Crystal; Symmetry; System; Method; Result
Ga6Zr; Fm-3m; -; PET-MAD-S 1.6 (machine-learned potential); bulk modulus 73 GPa
PtRu2Zr3; P4/mmm; (001) plane strained biaxially by +3%, remaining dimensions unchanged; DFT (LDA); density of states within about 0.2 eV of the Fermi level 0.788 states/eV per atom